Computed values

- Ac₂O₂BrCl (space group P4mm): DFT-HSE06 calculated bandgap 5.70 eV
- Hf₅Si₄ (space group P4₁2₁2), substitutional Ti on the Hf site (6-fold site), substituted fraction x = 1/20: optPBE-vdW electronic density of states near the Fermi level (within about 0.4 eV) 0.523 states/eV per atom
- In2Ga3P4As (space group Imm2), neutral P interstitial, 30-atom cell, from the pure elements: DFT-PBEsol energy of formation 2.59 eV
- GaAl₄AsSb₄ (space group R3m), (112̄0) surface plane, film 6.4 angstroms in thickness: DFT-PBEsol surface formation energy 0.63 J m⁻²
- MoRh₂Co (space group I4/mmm): DFT-PBEsol electronic density of states near the Fermi level (within about 0.2 eV) 0.909 states/eV per atom, mean Fermi velocity ⟨v_F⟩ 3.449 10⁵ m/s, spin polarization near the Fermi level -15.69 %, Voigt–Reuss–Hill shear modulus 144.8 GPa, Hill-averaged Young's modulus 370.2 GPa, C11 398.6 GPa
- perovskite LaNiO₃ (space group R3̄c), substitutional P on the Ni site, substituted fraction x = 1/8: r²SCAN+rVV10 (remark: doubtful: it includes the strain energy of another functional's geometry) ΔE_sub -5.55 eV
- Ga2SeS, sheet: DFT-HSE06 calculated width of the largest electronic gap close to E_F 2.911 eV, calculated energy of the lowest unoccupied state relative to the highest occupied state 2.911 eV
- Mg₈SbAs₃N₂ (space group Amm2): DFT-HSE06 (remark: doubtful: it includes the strain energy of another functional's geometry) formation energy from the elements -0.61 eV atom⁻¹